Simulation summary

Within MS0, In3GaAl2As5P [Cm] is found to have a strong-absorption edge at α = 10 × 10⁴ cm⁻¹ of 2.200 eV, a R at 589 nm of 34.28 %, a 589 nm refractive index of 3.785, an extinction coefficient k at 589 nm of 0.374, a 193 nm refractive index of 1.343 and an extinction coefficient k at 193 nm of 2.667.